Crystal; Space group; Case; Method; DOS within ~0.2 eV of EF [states/eV per atom]
PdAu; Pm-3m; (110) surface, 13.7 Å film; PBE; 0.746
2H-TaS₂; -; two-dimensional (2D) nanosheet, thickness of 3 layers; r2SCAN; 0.728